Simulation summary

crystal, method, interfacial energy [J m⁻²]
VB/c-BN(110) Schottky contact, r²SCAN, 4.73
InP3 on diamond(111), r²SCAN, 3.08
ZrGa/AlGaAs₂(001) Schottky contact, r²SCAN, 0.25
TiSi2 on In2AsP(001), r²SCAN, 1.16